First-principles data

Task: estimate the r2SCAN result for La3Y2LuO9 (P3m1, trigonal) (-2.25% biaxial strain in the (10-10) plane, other dimensions held) (remark: doubtful).
Answer: hole effective mass (harmonic mean over directions) 3.914 m_e